DFT results

We ran PET-MAD-S 1.6 (machine-learned potential) on Na6CSe (space group P-6m2) and found that its cell volume per atom is 22 Å^3/atom.
We ran SevenNet-0 (machine-learned potential) on Ga2In4YLu (space group Pmm2) ((001)-plane biaxial strain: +2%) and found that its cell volume per atom is 23 Å^3/atom.